First-principles data

a-Al2O3 on a-SiO2, Al atom (bonded to 1 H at 1.61 Å and 3 O at 1.72 to 1.83 Å; bonded to the added H; 2.4 Å into the amorphous Al2O3 from the interface) at an O vacancy with added 2 H (charge 0; 0.8 Å into the amorphous Al2O3 from the interface) in a stack
functional: HSE06 hybrid DFT
remark: one small model of the interface
ground-state Al partial charge from intrinsic atomic orbitals: 1.20 e

Al2O3 on (0001) 4H-SiC, Al atom (bonded to 2 O at 1.77 to 1.78 Å and 1 C at 1.97 Å; 1.9 Å from the defect's centre; 1.1 Å into the amorphous Al2O3 from the interface at the C face (000-1) of 4H-SiC) at an O vacancy (charge 0; 1.8 Å into the amorphous Al2O3 from the interface at the C face (000-1) of 4H-SiC) in a stack
functional: HSE06 hybrid DFT
remark: one small model of the interface
ground-state Al partial charge from intrinsic atomic orbitals: 1.02 e

slab of Al0.25Ga0.75N with Si3N4-covered polar faces, Al atom (bonded to 3 N at 1.80 to 2.06 Å and 1 Si at 2.55 Å; 2.7 Å from the defect's centre; 0.6 Å into the Al0.25Ga0.75N from the interface at the N face (000-1) of Al0.25Ga0.75N) at an N vacancy (charge -1; 3.3 Å into the Al0.25Ga0.75N from the interface at the N face (000-1) of Al0.25Ga0.75N) in a stack
functional: HSE06 hybrid DFT
remark: one small model of the interface
ground-state Al partial charge from intrinsic atomic orbitals: 0.81 e

Al2SiO5 film on the GaN(0001) substrate, Al atom (bonded to 5 O at 1.75 to 1.96 Å; bonded to the added O; 2.8 Å into the amorphous Al2SiO5 from the interface at the Ga face (0001) of GaN) at a Ga dangling bond (backed by three N) with added OH (charge 0; 0.2 Å into the amorphous Al2SiO5 from the interface at the Ga face (0001) of GaN) in a stack
functional: HSE06 hybrid DFT
remark: one small model of the interface
ground-state Al partial charge from intrinsic atomic orbitals: 1.32 e

a-HfO2 on a-In2O3, added Al atom (bonded to 5 O at 1.84 to 1.91 Å; 0.3 Å into the amorphous In2O3 from the interface) at Al on In's site with added H (charge +1; 1.0 Å into the amorphous HfO2 from the interface) in a stack
functional: HSE06 hybrid DFT
remark: one small model of the interface
ground-state Al partial charge from intrinsic atomic orbitals: 1.22 e